Computed values

| Compound | Symmetry | System | Theory | Remark | Result |
|---|---|---|---|---|---|
| NbTa2O6 | P-3m1 | -1.2% (0001) biaxial strain | GGA-PBE | without LO-TO splitting | maximum zone-center phonon frequency (no LO-TO splitting) 598 cm-1 |
| lithium aluminum oxide | P4mm | - | DFT-LDA | - | theoretical band gap 0.8 eV |
| InPtAgGa | F-43m | - | GGA-PBEsol | - | lattice parameter along the a axis 6.514 Å; density ρ 11.71 g/cm^3; mean nearest-neighbour (NN) spacing 2.821 Å |
| Rb2SnGeBr6 | P4/mmm | - | GGA-PBEsol | - | V/N 35 A^3/atom |